Calculated properties

We ran BEEF-vdW on Ni3CuIn2 [P3m1] (on the lattice of Au3CuIn2) (remark: doubtful: a control may not isolate what it is meant to, or may not be quite as described) and found that its total magnetic moment per atom is 0.04 μB/atom.